Computed values

Formula & Space group & System & Functional & Remark & Result & experimental value \\
\hline
Ba3ZnN2O & P4/mmm & (110) surface, 11.5 Å film & DFT-HSE06 & - & calculated band gap 1.34 eV & - \\
Ge2 La1 O8 Ta1 & I$\bar{4}$ & indium-on-germanium substitution (site 1 of 2), 1 out of 4 & DFT-r2SCAN & - & calculated widest gap near the Fermi level 2.939 eV; calculated gap between filled and empty levels 1.025 eV & - \\
Ru1 Zn3(1 0 0) surface & I4/mmm & film thickness 7.4 Å & PET-MAD-S 1.6 (machine-learned potential) & - & surface energy 1.75 J/m² & - \\
VNbO4 & I41/a & (001) surface, 7.6 Å film & WC & - & largest spin moment on one atom 1.756 μB & - \\
Cr1 Ti1 V2(1 1 0) surface & P4/mmm & film thickness 4.1 Å & DFT-PBEsol & - & surface energy 2.49 J/m² & - \\
Ag1 Al3 Ge2 Sc3 & P$\bar{6}$2m & - & DFT-HSE06 & doubtful: it includes the strain energy of another functional's geometry & formation energy -0.61 eV per atom & - \\
zinc tungsten oxide(0 0 1) surface & P2$_{1}$/c & film thickness 10.3 Å & vdW-DF3-opt1 & doubtful: it includes the strain energy of another functional's geometry & surface energy 0.94 J/m² & - \\
Pt8 V1 & I4/mmm & - & DFT-PBEsol & - & bulk modulus 287 GPa & - \\
chalcopyrite copper gallium selenide & - & tantalum-on-gallium substitution, 1 out of 10 & DD-r2SCANH & doubtful & calculated widest gap near the Fermi level 0.732 eV & undoped CuGaSe2 (chalcopyrite, I-42d): band gap 1.68 eV \\
C1 Ge3 Si4 & P$\bar{4}$m2 & - & DFT-r2SCAN & - & lattice constant a 3.700 Å; lattice constant c 10.58 Å & - \\
Mg3Cd2HgTe6 & P3m1 & neutral Hg vacancy, 48-atom cell, from the pure elements & PET-MAD-S 1.6+D3(BJ) (machine-learned potential) & - & formation energy 1.40 eV & - \\
Ag1 In1 Te3 Zn1(0 1 0) surface & Cm & film thickness 6.7 Å & DFT-HSE06 & - & electron affinity 3.84 eV & - \\